Simulation summary

Task: estimate the revTPSS result for HgPb5Se3Te3 (P3m1).
Answer: electron band mass 0.18 m₀

Q: What does DFT-PBEsol give for InKCs2Cl4 (P2/m)?
A: The electron band mass is 0.63 m₀.

Q: What does SG4 give for KScPo2 (P63/mmc)?
A: The electron band mass is 0.63 m₀.

Q: What does SOGGA give for RbCs2PF6 (Fm-3m) (remark: doubtful)?
A: The electron band mass is 1.10 m₀.